Q: What does r2SCAN+rVV10 give for Hg$_4$AsSeI [#160]?
A: The ΔH$_f$ is -0.10 eV/atom.

Q: What does DFT-PBE give for NaReO$_4$ [#2]?
A: The ΔH$_f$ is -1.88 eV/atom.
Experiment gives NaReO4 (I41/a) a formation enthalpy of -1043.5 kJ/mol.

Task: estimate the HSEsol result for CsAlTe$_2$ [#122].
Answer: ΔH$_f$ -0.91 eV/atom

Q: What does r2SCAN+D4 give for SbOCl2 [P-1]?
A: The ΔH$_f$ is -0.95 eV/atom.